1. Ni5Si (0 1 0) surface [Cmmm], film thickness 5.1 Å: PBEsol mean nearest-neighbour (NN) spacing 2.375 Å, separation of the film's two opposite outermost atomic planes 3.240 Å, closest atom–atom distance 2.373 Å
2. TiMoN (1 1 0) surface [I41md], film thickness 5.9 Å: r2SCAN mean nearest-neighbour (NN) spacing 1.976 Å, separation of the film's two opposite outermost atomic planes 4.522 Å, closest atom–atom distance 1.866 Å
3. Ti3NSe (1 1 0) surface [Cmcm], film thickness 9.2 Å: r2SCAN mean nearest-neighbour (NN) spacing 2.132 Å, separation of the film's two opposite outermost atomic planes 8.477 Å, closest atom–atom distance 1.972 Å
4. In2BP3 (1 0 0) surface [I-4m2], film thickness 3.7 Å: r2SCAN mean nearest-neighbour (NN) spacing 2.203 Å, separation of the film's two opposite outermost atomic planes 3.709 Å, closest atom–atom distance 1.887 Å
5. Ti2ZnN MAX phase (10-10) surface, film thickness 12.9 Å: r2SCAN mean nearest-neighbour (NN) spacing 2.195 Å, separation of the film's two opposite outermost atomic planes 11.40 Å, closest atom–atom distance 2.027 Å
6. BaYBi (1 0 0) surface [I4/mmm], film thickness 9.8 Å: r2SCAN mean nearest-neighbour (NN) spacing 3.407 Å, separation of the film's two opposite outermost atomic planes 8.073 Å, closest atom–atom distance 3.259 Å
7. epsilon-tantalum mononitride (10-10) surface [P-62m], film thickness 12.0 Å: r2SCAN mean nearest-neighbour (NN) spacing 2.084 Å, separation of the film's two opposite outermost atomic planes 10.19 Å, closest atom–atom distance 2.041 Å
8. SrCu, thin (11-20)-oriented layer, thickness ≈ 8 Å, Li substituted for the outermost Cu: PBEsol mean nearest-neighbour (NN) spacing 2.838 Å, vertical distance between the top and bottom atoms 7.223 Å, nearest-neighbor distance between a substituted site and the rest of the film 2.697 Å
9. LaY5Sb6 [C2/m], (010) surface, 19.6 Å film: r2SCAN mean nearest-neighbour (NN) spacing 3.079 Å, separation of the film's two opposite outermost atomic planes 18.09 Å, closest atom–atom distance 2.984 Å
10. FePtCu2 (1 0 0) surface [I-4m2], film thickness 3.7 Å: r2SCAN mean nearest-neighbour (NN) spacing 2.534 Å, separation of the film's two opposite outermost atomic planes 1.995 Å, closest atom–atom distance 2.526 Å
11. Co4PdNi (11-20) surface [P3m1], film thickness 5.1 Å: PBEsol mean nearest-neighbour (NN) spacing 2.375 Å, separation of the film's two opposite outermost atomic planes 4.271 Å, closest atom–atom distance 2.328 Å
12. Y3AlSe2, thin (001)-oriented layer, about 13 Å thick, orientation given in the ordered crystal's axes, with lanthanum in place of the outermost yttrium: PBEsol mean nearest-neighbour (NN) spacing 2.866 Å, vertical distance between the top and bottom atoms 10.73 Å, nearest-neighbor distance between a substituted site and the rest of the film 2.894 Å
13. Zr6C3N2 [C2/m], (110) surface, 14.1 Å film: r2SCAN mean nearest-neighbour (NN) spacing 2.199 Å, separation of the film's two opposite outermost atomic planes 13.13 Å, closest atom–atom distance 2.065 Å
14. CdPbO3 (10-11) surface [R-3], film thickness 9.3 Å: HSE06 mean nearest-neighbour (NN) spacing 2.104 Å, separation of the film's two opposite outermost atomic planes 8.790 Å, closest atom–atom distance 2.025 Å
15. Ba2AuCuAs2 (11-20) surface [P-6m2], film thickness 6.6 Å: r2SCAN mean nearest-neighbour (NN) spacing 2.711 Å, separation of the film's two opposite outermost atomic planes 4.851 Å, closest atom–atom distance 2.375 Å
16. Ca2Mg2Cu, (11-20) film, about 8 Å thick (on the ordered crystal's own axes), with Ba for the outermost Ca: PBEsol mean nearest-neighbour (NN) spacing 2.766 Å, vertical distance between the top and bottom atoms 6.173 Å, nearest-neighbor distance between a substituted site and the rest of the film 3.054 Å
17. NbRh [P21/m], (001) surface, 9.7 Å film: r2SCAN mean nearest-neighbour (NN) spacing 2.646 Å, separation of the film's two opposite outermost atomic planes 7.606 Å, closest atom–atom distance 2.619 Å
18. MgRuIrSn [F-43m], (110) surface, 4.4 Å film: r2SCAN mean nearest-neighbour (NN) spacing 2.629 Å, separation of the film's two opposite outermost atomic planes 3.230 Å, closest atom–atom distance 2.559 Å
19. Ag2GeO3 [Cmc21], (100) surface, 14.5 Å film: r2SCAN mean nearest-neighbour (NN) spacing 1.907 Å, separation of the film's two opposite outermost atomic planes 12.84 Å, closest atom–atom distance 1.736 Å
20. Sn4SbAs2 [I-42m], (101) surface, 5.2 Å film: r2SCAN mean nearest-neighbour (NN) spacing 2.709 Å, separation of the film's two opposite outermost atomic planes 3.497 Å, closest atom–atom distance 2.633 Å
21. Ti3Cu2Ga (1 1 0) surface [P4/mmm], film thickness 3.9 Å: r2SCAN mean nearest-neighbour (NN) spacing 2.521 Å, separation of the film's two opposite outermost atomic planes 2.155 Å, closest atom–atom distance 2.445 Å
22. CrIr5, thin (10-10)-oriented layer, ~12 Å thick ({11-20} of the parent hexagonal lattice), outermost Ir replaced by Co: PBEsol (remark: doubtful) mean nearest-neighbour (NN) spacing 2.522 Å, vertical distance between the top and bottom atoms 10.32 Å, nearest-neighbor distance between a substituted site and the rest of the film 2.447 Å
23. AgIn3 (11-20) surface [P-6m2], film thickness 9.7 Å: r2SCAN mean nearest-neighbour (NN) spacing 2.956 Å, separation of the film's two opposite outermost atomic planes 8.153 Å, closest atom–atom distance 2.810 Å
24. Mo2Ru4CuAl [R-3m], (11-20) surface, 6.4 Å film: r2SCAN mean nearest-neighbour (NN) spacing 2.546 Å, separation of the film's two opposite outermost atomic planes 4.844 Å, closest atom–atom distance 2.524 Å